Calculated properties

formula, space group, system, experimental value, functional, remark, result
rhombohedral ZnSnSbBi, R3m, "(11-20) slab, 9.1 Å thick film", -, r²SCAN, -, ionization potential (IP) 4.41 eV
KAsF6, C2/m, "(001) surface, 4.2 Å film", -, r²SCAN, -, ionization potential (IP) 10.01 eV
cubic Laves phase TaCr2, -, "tantalum-site scandium, site fraction 1/8", -, LAK, doubtful: it includes the strain energy of another functional's geometry, energy of substitution 0.65 eV
Cd5S3Te2, Cm, "P substituting for S (site 2 of 3), 1 in 9", "CdS0.6Te0.4 (alloy): optical gap = 1.54 eV (film, direct allowed transition, Tauc plot)", HISS, doubtful, calculated largest energy gap near the Fermi level 1.500 eV; maximum local spin moment 0.086 μ_B
monoclinic In2SSeTe, Cm, "sheet, 1-layer-thick film", -, rVV10, -, average nearest-neighbor distance ⟨d_NN⟩ 2.709 Å; thickness between the outermost atoms 6.658 Å; lattice parameter along the a axis 4.080 Å; unit-cell edge length b 7.140 Å
monoclinic BaScAuTe3, P21/m, "(010) slab, 13.0 Å thick film", -, PET-OMAD-S (machine-learned potential), -, γ_surf 0.46 J m-2
Ti3Ge, Cmcm, "(001) surface, 9.1 Å film", -, r²SCAN+SOC, -, work function 4.21 eV
tetragonal BeTe, P42/mnm, "tellurium-site sulfur, site fraction 1/16", -, PBEsol, -, energy of substitution -1.08 eV
orthorhombic CsRbPdS2, Imm2, "neutral palladium vacancy defect, 35-atom supercell", -, r²SCAN, -, mean outward NN displacement Δr around the defect 0.052 Å; largest host-atom relaxation distance 0.260 Å
orthorhombic CsNa2H3, Immm, "sodium-site lead, site fraction 1/18", -, PBEsol, -, energy of substitution 2.11 eV
NbMo3S4Se4, -, sheet, -, TASK, -, work function 5.64 eV
orthorhombic Mg3MnO4, Cmmm, "neutral magnesium vacancy defect (site 2 of 2), 32-atom supercell", -, HSE06, -, calculated highest occupied to lowest unoccupied eigenvalue gap 2.139 eV; cell spin magnetic moment 0.000 μ_B; maximum local spin moment 4.538 μ_B
monoclinic MgSc2CSn, P2/m, "magnesium-site cadmium, site fraction 1/6", -, r²SCAN, -, density of states within about 0.4 eV of the Fermi energy 0.177 states/eV per atom
KZnP, P-6m2, "(11-20) surface, 10.1 Å film", -, HSE06, -, calculated lowest direct bandgap 1.705 eV
tetragonal V2Pt9Au, P4/mmm, -, -, PBEsol, -, lattice parameter along the a axis 3.891 Å; c-axis length 11.72 Å
cubic K2MnI6, Fm-3m, -, -, PET-OMat-S (machine-learned potential), -, formation enthalpy -0.94 eV/atom
monoclinic In5As3S3, Pm, "sulfur-site nitrogen (2-fold site), site fraction 1/9", -, r²SCAN, -, lattice parameter along the a axis 4.187 Å; unit-cell edge length b 12.46 Å; c-axis length 6.002 Å; average distance from the dopant site to its 2 nearest neighbors 2.084 Å; volume change per atom -0.588 %
tetragonal YAuO, P4/nmm, -, -, HSE06, -, calculated highest occupied to lowest unoccupied eigenvalue gap 0.070 eV
monoclinic Hf2PtSe3Te3, Cm, "sheet, 1-layer-thick film", -, vdW-DF2, "doubtful: the cells may differ in a second way, such as a distortion that only some of them made, so their differences needn't come from the stated change", ionization potential (IP) 5.08 eV
monoclinic Ir2Sn3, C2/c, "(010) slab, 6.0 Å thick film", -, LDA, -, density of states within about 0.2 eV of the Fermi energy 0.436 states/eV per atom
monoclinic NaO2Cl, C2/c, "(100) slab, 8.7 Å thick film", -, PBEsol, -, EA 2.52 eV
YbAuSb, -, "(10-10) film, t ≈ 8 Å, outermost Au atoms replaced with Ag", -, MS-B86bl, -, work function 3.97 eV
tetragonal Hf3Ge2, P4/mbm, "(101) slab, 6.5 Å thick film", -, SevenNet-l3i5 (machine-learned potential), -, γ_surf 1.76 J m-2
BaZnCr2O8, R-3, "neutral Zn vacancy, 48-atom cell", -, r²SCAN, -, cell spin magnetic moment 2 μ_B; maximum local spin moment 0.111 μ_B
SrMgLaIn, P4mm, "(110) surface, 5.6 Å film", -, r²SCAN+SOC, -, work function 2.84 eV
MoNi2, Cmcm, "(001) surface, 4.2 Å film", -, WC, doubtful: it includes the strain energy of another functional's geometry, γ_surf 2.46 J m-2
rhombohedral CaHf4S8, R-3m, "neutral hafnium vacancy defect (site 1 of 2), 26-atom host supercell, chemical potentials taken from the elemental phases", -, HSE06, doubtful: it includes the strain energy of another functional's geometry, energy of formation 4.82 eV
Mg2YAs2, -, "(11-20) film, thickness ≈ 11 Å, indices referred to the ordered cell, Al substituted for the outermost Mg", -, BLYP, -, density of states within about 0.2 eV of the Fermi energy 0.227 states/eV per atom
scheelite-type ScVO4, -, "(001) slab, 13.2 Å thick film", -, r²SCAN, -, ionization potential (IP) 8.11 eV
monoclinic CaAl2O4, P21/m, "oxygen-site germanium (site 2 of 4), site fraction 1/32", -, HSE06, -, calculated largest energy gap near the Fermi level 2.537 eV; calculated highest occupied to lowest unoccupied eigenvalue gap 2.537 eV
monoclinic Sn5GeSi5C, Cm, -, -, PBEsol, -, "E_mix (ref. Sn6Si5C and Ge6Si5C, both Cm) 21.18 meV atom⁻¹"
C40 TaSi2, P6422, -, -, r²SCAN-L, -, density of states within about 0.4 eV of the Fermi energy 0.287 states/eV per atom